Simulation summary

According to PBEsol, Zr4ZnSn in I422 has a bulk modulus of 111 GPa.
According to r2SCAN+D3(BJ), CaSrMgMoO6 in F-43m (remark: doubtful) has an electron effective mass of 1.09 electron masses.
At the HSE12 level, BeSiP2 in I-42d shows a theoretical band gap of 2.1 eV.
At the TM level, NaDyS2 in R-3m shows a volume of 22 Å³ per atom.
At the HSE06 level, As2O3 in P31c shows a theoretical band gap of 4.1 eV. Experiment gives As2O3 (monoclinic, P21/c) a band gap of 4.0 eV.
According to r2SCAN+SOC, RaSrSe2 in R-3m has a theoretical smallest direct gap of 2.710 eV.
At the r2SCAN level, MgCdZnO3 in P21/m shows a hole mass (harmonic mean over directions) of 0.932 m_e.
At the PBEsol level, InAl4AsSb4 in R3m (uniaxially strained by -0.75% along [11-20]) shows an energy relative to the unstrained cell of 0.342 meV/atom and a uniaxial stress, positive in tension of -0.514 GPa.
At the r2SCAN level, MgBeZnSe3 in P3m1 ([1-100]–[0001] shear strain: +1.2%) shows a lowest optical phonon at the zone centre (negative if imaginary) of 47.80 cm⁻¹, a mean electronic relative permittivity of 5.343 and a long-wavelength refractive index (mean over directions) of 2.312.
At the r2SCAN level, InGa2Al3Sb6 in P3m1 ((11-20) biaxial strain, ε = +2%) shows a theoretical band gap of 0.2 eV.
According to PBEsol, Cd5MgSSe5 in R3 has a hole mass (harmonic mean over directions) of 0.271 m_e, a shear modulus (Hill average) of 15.15 GPa, a Young's modulus (Hill average) of 41.45 GPa, an elastic constant C11 of 73.75 GPa and an elastic constant C12 of 44.68 GPa.
At the mTASK level, SnZr2S2Se4 in C2 shows a hole mass (harmonic mean over directions) of 0.757 m_e.
At the r2SCAN+D4 level, CsLiSO4 in F-43m shows a formation energy of -2.1 eV per atom.
At the PET-OMat-S (machine-learned potential) level, MgZnSSe in P63mc (under 4 GPa pressure) shows a volume of 22 Å³ per atom.
According to PBEsol, GaSc2Al2N5 in C2 has a mean electronic relative permittivity of 5.996 and a long-wavelength refractive index (mean over directions) of 2.449.
At the PBEsol level, BaCu2GeS4 in P3121 (biaxially strained by +1.6% in the (0001) plane, cell otherwise fixed) (remark: doubtful) shows a static dielectric constant of 12.